- Ti6C5O in C2/m, neutral Ti vacancy (site 2 of 2), 36-atom cell: HSE06 D(E) averaged from about 0.4 eV below to about 0.4 eV above E_F 0.146 states/eV per atom
- tetragonal Mn₂Ir₉Rh in No. 123, Rh-site Zn (Zn_{Rh}), 1 of 4 replaced: r²SCAN D(E) averaged from about 0.4 eV below to about 0.4 eV above E_F 0.982 states/eV per atom, spin polarisation near the Fermi level 29.66 %, largest on-site spin moment 3.418 μ_B
- rhombohedral ScMo₂Fe₉ in No. 166, neutral Fe monovacancy (V_{Fe}) (7-fold site), supercell of 36 atoms: GGA-PBEsol D(E) averaged from about 0.4 eV below to about 0.4 eV above E_F 1.240 states/eV per atom, spin polarisation near the Fermi level 0.54 %, net spin magnetisation per cell 26.2 μ_B, largest on-site spin moment 1.837 μ_B
- trigonal Ge₁₀Si₃C₃ in No. 156, neutral Si monovacancy (V_{Si}) (next to 4 Ge), supercell of 48 atoms: r²SCAN (remark: doubtful: a label or description may not fit the structure that was computed) D(E) averaged from about 0.4 eV below to about 0.4 eV above E_F 0.167 states/eV per atom
- Ca2Mg25Sc18Ru9 in Cmmm, middle pair: optPBE-vdW D(E) averaged from about 0.4 eV below to about 0.4 eV above E_F 0.500 states/eV per atom
- CrPt2 in Fmmm, neutral Cr-on-Pt antisite, 36-atom cell: r2SCAN+rVV10 D(E) averaged from about 0.4 eV below to about 0.4 eV above E_F 0.646 states/eV per atom, spin polarisation near the Fermi level 2.34 %, net spin magnetisation per cell 3.065 μ_B, largest on-site spin moment 3.227 μ_B
- RbAgF3 in I4/mcm, O substituting for F (site 2 of 2), 16.7% O: r2SCAN+rVV10 D(E) averaged from about 0.4 eV below to about 0.4 eV above E_F 0.320 states/eV per atom
- triclinic Hf₂TaS₅Te in No. 1, S-site N (N_{S}) (site 2 of 5), 1 of 20 replaced: rVV10 D(E) averaged from about 0.4 eV below to about 0.4 eV above E_F 0.328 states/eV per atom